Simulation summary

LaTiNO2 in P1, As substituting for O (site 6 of 8), 12.5% As
functional: r²SCAN
length of lattice vector a: 5.756 Å
b-axis length: 5.722 Å
c-axis lattice parameter: 8.179 Å
average distance from the dopant site to its 2 nearest neighbors: 2.433 Å
atomic volume change ΔΩ/Ω_0: 9.039 %

Co1 Ni2 Rb2 S4 in Fmmm, no. 69
functional: r²SCAN+rVV10
largest local spin magnetic moment μ_spin: 1.070 μB

(010)-oriented Cu1 Ga1 Se3 Zn1 surface in Cm, no. 8, 5.9-Å-thick slab
functional: HSE
computed electronic band gap: 1.97 eV

Mo2C in R-3m, (11-20) surface, 10.4 Å film
functional: WC
vacuum work function: 4.13 eV
experiment: Mo2C (phase not stated): work function 4.74 eV